Calculated properties

Al15BN16 in P3m1, trigonal | r2SCAN | ΔEf -1.55 eV per atom
Pt2CaO4 in P42/mmc, tetragonal | r2SCAN | ΔEf -1.33 eV per atom
TlPd2Fe6LaSb24 in R-3, rhombohedral | r2SCAN | ΔEf -0.14 eV per atom
Ga4Ge3O12 in C2/m, monoclinic | r2SCAN | ΔEf -1.95 eV per atom
Sn2Pb2Sb2Te in R-3m, rhombohedral | r2SCAN | ΔEf -0.14 eV per atom
Sc2CuAgTe4 in P3m1, trigonal | HSE06 | ΔEf -0.99 eV per atom
sulvanite-type TaCu3Te4 | HSE06 | ΔEf -0.40 eV per atom
CoCsO2 in I-42d, tetragonal | r2SCAN+U | ΔEf -1.38 eV per atom
MnSiP5 in Cm, monoclinic | PBEsol | ΔEf -0.37 eV per atom
GeB4Se4 in I-4 | r2SCAN+rVV10 | ΔEf -0.05 eV per atom
Ruddlesden-Popper SnBa2O4 in I4/mmm, tetragonal | r2SCAN | ΔEf -2.61 eV per atom
Ca2AgNi2V2O12As in Ibca, orthorhombic | r2SCAN+U | ΔEf -2.17 eV per atom
PtAg2O2 in Immm, orthorhombic | HSE06+D3 | ΔEf -0.14 eV per atom
Ta2WSi6 in I4/mmm | r2SCAN+rVV10 | ΔEf -0.38 eV per atom
AgHg2GaTe4 in Pmn21 | HSE06+D3 | ΔEf -0.24 eV per atom
VCuLi2S4 in I-42m, tetragonal | r2SCAN | ΔEf -1.03 eV per atom
SrBa2TeO6 in R-3, rhombohedral | HSE06 | ΔEf -2.37 eV per atom
In4S5 in P-3m1, trigonal | PBEsol | ΔEf -0.53 eV per atom
IrCo3 in P63/mmc, hexagonal | OFR2 | ΔEf 0.02 eV per atom
NbAl3Li4O8 in P63/mmc, hexagonal | r2SCAN | ΔEf -2.86 eV per atom
BPH4 in Pmn21, orthorhombic | r2SCAN+rVV10 | ΔEf -0.16 eV per atom
Zn5Ga in P-62m | PBEsol | ΔEf 0.04 eV per atom
IrRhOs2SrB4 in P2, monoclinic | r2SCAN | ΔEf -0.43 eV per atom
W2V2BiSmO12 in P21, monoclinic | r2SCAN+U | ΔEf -2.45 eV per atom
RhMg2Sb in Fm-3m, cubic | r2SCAN | ΔEf -0.22 eV per atom
Mo4AgK3O12 in Im-3m, cubic | r2SCAN | ΔEf -2.07 eV per atom
Mg2BaSi2O7 in Pnma, orthorhombic | r2SCAN | ΔEf -3.12 eV per atom
Ga6Mg16BaK8F48 in Fm-3m, cubic | r2SCAN | ΔEf -3.37 eV per atom
Ti2AgLaO6 in R32, rhombohedral | r2SCAN | ΔEf -3.00 eV per atom
PbPtZr in F-43m, cubic | r2SCAN | ΔEf -0.89 eV per atom
1T-HfS2 in P-3m1 | r2SCAN+rVV10 | ΔEf -1.81 eV per atom
NiPt4S5 in P42/mmc | r2SCAN | ΔEf -0.51 eV per atom